Simulation summary

r2SCAN+rVV10 shifted to the HSE06 gap predicts that C20H25NO4 (space group P1, no. 1) has a refractive index (589 nm, 48° from c) of 1.54, a refractive index at 589 nm for light polarized at 29° to a of 1.73 and a refractive index (589 nm, 42° from c) of 1.86. r2SCAN shifted to the HSE06 gap gives Ba6Fe8S15 (space group I4/m, no. 87) a n⊥c (λ = 589 nm) of 2.23 and a real part of the refractive index for E ∥ c at 589 nm of 5.03.